| Crystal | Symmetry | Functional | Calculated band gap [eV] |
|---|---|---|---|
| La2CoNiO6 (lanthanum cobalt nickel oxide) | R-3, No. 148 | hybrid DFT (HSE06) | 1.72 |